According to HSE06 on r2SCAN+rVV10 geometries, a freestanding Hf0.5Zr0.5O2 membrane with (112) faces and 8 cation layers, derived from the tetragonal P42/nmc polymorph (indexed with a = 3.6 Å, b = 3.6 Å, c = 5.2 Å, alternating Hf/Zr layers, no adsorbates) (remark: not checked against measurements) has an energy of the parent bulk crystal relative to the bulk monoclinic (P21/c) phase of 124.8 meV per cation.
At the PBEsol on r2SCAN+rVV10 geometries level, a free-standing (011) film of 16 cation layers cut from polar orthorhombic (Pca21) HfO2 (polar axis c, bare, faces named by its polarization as cut) (remark: not checked against measurements) shows an energy of the parent bulk crystal relative to the bulk monoclinic (P21/c) phase of 60.0 meV per cation.
According to one-shot HSE06 on r2SCAN+rVV10 orbitals and geometries, a freestanding (011)-oriented nonpolar Pbcn ZrO2 thin film with a thickness of 5 cation layers (clean slab, indexed to a 5.0 × 5.6 × 5.2 Å bulk cell) (remark: not checked against measurements) has an energy of the parent bulk crystal relative to the bulk monoclinic (P21/c) phase of 108.6 meV per cation.